DFT results

interstitial H in amorphous In-Ga-Zn oxide (In:Ga:Zn = 2:1:1), 171-atom sample no. 3; HSE06 (relaxed in HSE06) + transition-state theory with r2SCAN prefactors (remark: a learned potential made the glass; the activation energy is too high, to judge by measurements); log D (base 10, D in cm²/s) for the +1 charge state at 100 °C: -17.9; log D (base 10, D in cm²/s) for the +1 charge state at 200 °C: -14.2; log D (base 10, D in cm²/s) for the +1 charge state at 300 °C: -11.8; log D (base 10, D in cm²/s) for the +1 charge state at 400 °C: -10.2
interstitial H in amorphous In-Ga-Mg oxide (In:Ga:Mg = 1:1:1), 154-atom sample no. 1; HSE06 (relaxed in HSE06) + transition-state theory with r2SCAN prefactors (remark: a learned potential made the glass; the activation energy is too high, to judge by measurements on In-Ga-Zn oxides; corrected for the glass's own relaxation); log D (base 10, D in cm²/s) for the +1 charge state at 100 °C: -18.7; log D (base 10, D in cm²/s) for the +1 charge state at 200 °C: -14.9; log D (base 10, D in cm²/s) for the +1 charge state at 300 °C: -12.4; log D (base 10, D in cm²/s) for the +1 charge state at 400 °C: -10.7